{"formula": "single Au atom on freestanding 1H-phase WSe₂ monolayer with two Se vacancies on opposite faces at nearest sites", "case": "TS for passing through the sheet", "xc": "r²SCAN+rVV10", "vertical distance from the sheet midplane [Å]": 1.25, "Au Bader charge [e]": -0.54, "Au magnetic moment (Hirshfeld) [μ_B]": 0.03, "M_tot [μ_B]": 1, "r_min(Au–W) [Å]": 2.57, "sheet distortion energy (E_dist) [eV]": 4.04}
{"formula": "the aqueous conversion of [Co(NH3)3(OH)]⁺ (tetrahedral, quartet) to [Co(NH3)3(OH)(H2O)]⁺ (square pyramidal, doublet)", "case": "balanced by liquid water", "xc": "PBE0-D3(BJ)/SMD//B3LYP-D4 with no outer waters", "remark": "not checked against measurements", "ΔG° at 25 °C [kJ mol⁻¹]": 73.9}
{"formula": "reaction Ni(tmeda)Cl2* + SiI3* → Ni(tmeda)Cl* + SiClI3* on Ni/Si-terminated NiSi(111)", "case": "tmeda: tetramethylethylenediamine", "xc": "optB88-vdW//rev-vdW-DF2", "remark": "the same calculation in rev-vdW-DF2 missed its lab check; the path may rise further; only an estimate, as no saddle converged", "barrier height from the separately adsorbed reactants [eV]": 0.55}
{"formula": "substitutional Hf at a site 4.6 Å below the Nb(110) surface", "xc": "RPBE on rescaled rev-vdW-DF2 geometries", "remark": "the same calculation in rev-vdW-DF2 missed its lab check on pure metals", "E_f(Hf_Nb) with respect to solid Hf and Nb [eV]": 0.26}
{"formula": "the gas-phase dissociative ionization e⁻ + WO2H2 → WO2H + H⁺ + 2 e⁻", "xc": "CCSD(T)//ωB97X-D3(BJ)", "remark": "not checked against measurements; some of this molecule's thresholds have a large triples correction", "thermodynamic energy threshold E_thr at 0 K [eV]": 17.06}
{"formula": "scandium-doped wurtzite GaN (33.3% of cation sites) with dopants filling consecutive basal planes in turn", "case": "stress: 0, cell: Ga₃₂Sc₁₆N₄₈, polarization switching: homogeneous, path: via layered hexagonal", "xc": "r²SCAN+rVV10", "half the switched polarization along c [μC/cm²]": 120.7, "average anion displacement during polarization switching, measured against the cations [Å]": 1.257, "effective charge of an anion over its travel [e]": -2.95}
{"formula": "charge-compensated Ca-doped tetragonal Hf₀.₅Zr₀.₅O₂ (P42/nmc) with Ca on 3.12% of cation sites and vacancies on 1.56% of O sites", "case": "0 GPa, Zr₁₆Hf₁₅CaO₆₃ quasirandom supercell, single configuration", "xc": "HSE06 on r²SCAN+rVV10 geometries", "remark": "the same calculation in r2SCAN+rVV10 missed its lab check", "energy relative to the polar o-phase (Pca2_1) [meV per formula unit]": 37.4}
{"formula": "gas-phase reaction MoH2Cp2 + B(OH)(OSiH3)2 → MoH(OB(OSiH3)2)Cp2 + H2", "case": "second reactant: a molecular model of boron's hydroxyl; surface modeled: silica", "xc": "ωB97X-D3(BJ)", "distance between the newly bonded Mo and O atoms in the first product [Å]": 2.08, "Mayer bond order of the first product's new molybdenum–oxygen bond": 0.52, "Hirshfeld stockholder charge on the first product's molybdenum atom [e]": 0.51, "new H-H bond length (product 2) [Å]": 0.76, "Mayer bond order (MBO) of the H–H bond formed in the second product": 1.00}
{"formula": "a 4-atom In cluster on Ru(0001)", "case": "lowest form found, unreacted with the surface", "xc": "GGA-PBEsol", "remark": "the same calculation in r2SCAN+rVV10 missed its lab check; a larger cell may hold a lower, longer shape", "cluster binding energy per atom vs. separated adatoms on the surface (positive = bound) [eV]": 0.11, "E_detach (one atom to an isolated adatom) [eV]": 0.11, "binding energy per atom relative to free atoms (positive = bound) [eV]": 3.62, "reaction energy for dissociation into adsorbed fragments of 2 and 2 atoms [eV]": 0.32}
{"formula": "amorphous SiO₂ surface bearing 4.1 OH groups per nm²", "case": "reaction Ru(PhEt)(Et-chd) → Ru(PhEt)* + Et-chd (Ru(PhEt)(Et-chd) = (1-ethyl-1,4-cyclohexadiene)(ethylbenzene)ruthenium) at a full inhibitor layer of (dimethylamino)trimethylsilane (bound by SiMe3(NMe2) + H* → SiC3H9* + C2H7N; 2.8 per nm²), less one molecule per cell,, in-plane cell area 1.45 nm²", "xc": "ωB97M-V//r²SCAN+rVV10", "remark": "not checked against measurements; a spectator ligand has slipped on or left its metal; one patch of a glass that a learned potential made; the slab has a lower form", "energy of the separated products relative to the separated reactants [eV]": 1.97}
{"formula": "bare amorphous InGaZnO4", "case": "surface Zn atom (bonded to 3 O, and to Cl of the adsorbate; 1.7 Å below the adsorbate-free surface's top heavy atom) beside reacted SiHCl3 (split into Cl2HSi (on O and Zn) and Cl (on Ga)), coverage 0.86 per nm²", "xc": "r²SCAN ΔSCF on r²SCAN+rVV10 geometries", "remark": "its lab check passed, but had no case like this; one small patch, and a learned potential made the glass; other products may be lower", "ΔBE(Zn 2p3/2) vs. the substrate peak [eV]": 0.48, "initial-state component of the Zn 2p3/2 binding energy shift with respect to the substrate line [eV]": 0.40, "final-state (screening) contribution to the Zn 2p3/2 binding energy shift from the substrate line [eV]": 0.08}
{"formula": "the gas-phase dissociation SnH(OH)2⁺ → SnH(OH) + OH⁺", "xc": "ωB97M-V//ωB97X-D3(BJ)", "remark": "not checked against measurements", "dissociation energy (T = 0 K) [eV]": 7.69}
{"formula": "Cr5B3", "sg": "I4/mcm", "case": "r2SCAN structure", "xc": "LAK + Boltzmann transport with a constant mean free path", "remark": "not checked against measurements", "[ρ(B) − ρ(0)]/ρ(0) (orbital, B ⊥ J, mean of three axes, Bλ = 100 T nm) [%]": 4.2, "[ρ(B) − ρ(0)]/ρ(0) (orbital, B ⊥ J, mean of three axes, Bλ = 1000 T nm) [%]": 67, "orbital magnetoresistance with field parallel to current (average of three axes, B times mean free path = 100 T nm) [%]": 2.1, "orbital magnetoresistance with field parallel to current (average of three axes, B times mean free path = 1000 T nm) [%]": 26}
{"formula": "C₂H₂ adsorbed on the Si-terminated (101̄1) surface of hexagonal MoSi₂", "xc": "RPBE//rev-vdW-DF2", "remark": "the same calculation in rev-vdW-DF2 missed its lab check on binding energies", "harmonic Gibbs free energy of adsorption at 10 Pa and 200 °C [eV]": -0.75, "harmonic Gibbs free energy of adsorption at 10 Pa and 300 °C [eV]": -0.48, "harmonic Gibbs free energy of adsorption at 10 Pa and 400 °C [eV]": -0.22}
{"formula": "gaseous Ge(OH)(dmap)", "case": "name: (1-dimethylamino-2-propoxo)(hydroxo)germanium", "xc": "ωB97M-V//ωB97X-D3(BJ)", "remark": "not checked against measurements", "vertical ionization energy [eV]": 8.29, "adiabatic ionization potential [eV]": 7.62}
{"formula": "Si₀.₅Ge₀.₅(100)-(2×1):H surface (one H per dimer atom)", "case": "reaction Si-H* + Hf(NMe2)4 → Si-Hf(NMe2)3* + HNMe2 (ligand exchange on a hydrogen-ended surface), in-plane supercell area 1.22 nm²", "xc": "RPBE//r²SCAN+rVV10", "remark": "not checked against measurements; one random arrangement of the alloy", "ΔE_ads before reaction (negative if bound) [eV]": 0.53, "overall reaction energy, from separated reactants to separated products [eV]": 0.66, "energy change from separated reactants to products still adsorbed on the surface [eV]": 1.21, "desorption energy of the volatile product [eV]": -0.56}